First-principles data

| Crystal | Case | Functional | Remark | Average cation–OH bond length for OH coordinated to 2 cations on the higher-vacuum-level face [Å] | Average Bader charge of OH bridging 2 cations on the termination with the higher vacuum level [e] | Average bond length of 1-fold cation-coordinated H2O at the termination with the higher vacuum level [Å] | ⟨q_Bader⟩ for H2O coordinated by 1 cation on the higher-E_vac surface [e] |
|---|---|---|---|---|---|---|---|
| a free-standing (210) film of 4 cation layers cut from brookite (Pbca) TiO2 | indexed on a 9.2 × 5.4 × 5.1 Å cell, with 4 H2O taken up on each face per 73 Å² cell | r2SCAN+rVV10 | not checked against measurements; sensitive to the arrangement of H | 2.06 | -0.64 | 2.17 | 0.04 |